Formula	System	Functional	Remark	Result
2H-WSe2	Ru_{i}	r2SCAN+rVV10 with HSE06 band edges	a lower state may be missing; such peaks were too low in GaN	emission peak if radiative (hole capture at charge -1) 0.82 eV
cyclo[C(CH2CH3)CHCH(O)CHCH]_ads → cyclo[C(CHCH3)CHCH(O)CHCH]_ads + H_ads at the ruthenium (10-11) surface	-	r2SCAN+rVV10//rev-vdW-DF2	not checked against measurements	reaction energy (each species adsorbed separately) -0.75 eV